Q: What does r2SCAN+U give for Gd2W4O15 (P21/c, no. 14)?
A: The density is 6.24 g/cm³ and the energy above competing phases is 28 meV/atom.

Task: estimate the r2SCAN+rVV10 result for AgCrP2Se6 (C2, no. 5).
Answer: density 4.96 g/cm³, energy above competing phases -42 meV/atom and cohesive energy 3.38 eV/atom